A surface Si atom (bonded to 3 Si, and to C of the adsorbate; level with the adsorbate-free surface's top heavy atom) beside reacted CH2 (turned into CH3 (with H from the slab, on Si)) on (2×1)-reconstructed Si(100) surface with each dimer atom capped by one H (coverage 0.85 per nm²) was studied in r2SCAN+rVV10 (remark: other products may be lower), where its minimum bond distance r_min(Si–Si) equals 2.36 Å, its maximum Si–Si bond length equals 2.41 Å and its substrate–adsorbate bond distance d(Si–C) equals 1.89 Å.